{"compound": "gas-phase dissociative ionization e⁻ + RuCpCl(CO)2 → RuCpCl(CO) + CO⁺ + 2 e⁻", "method": "B2GP-PLYP-D3(BJ)//ωB97X-D3(BJ)", "remark": "not checked against measurements", "thermochemical threshold energy at 0 K [eV]": 15.71}
{"compound": "Mo(110)-(2×1) with 0.5 ML of O in threefold hollow sites", "system": "surface Mo atom (bonded to H, O and 10 Mo; 1.1 Å below the adsorbate-free surface's top heavy atom) beside reacted HF (split into F (on Mo) and H (on Mo)), at a coverage of 0.89/nm²", "method": "r2SCAN ΔSCF on r2SCAN+rVV10 geometries", "remark": "its lab check passed, but had no case like this; other products may be lower", "core-level Mo 3d5/2 binding energy (from the Fermi level, calibrated to one measured line) [eV]": 228.12, "core-level Mo 3d5/2 binding-energy shift (relative to the substrate's own line) [eV]": 0.22, "initial-state part of the Mo 3d5/2 shift (relative to the substrate's own line) [eV]": 0.29, "final-state (screening) part of the Mo 3d5/2 shift (relative to the substrate's own line) [eV]": -0.07}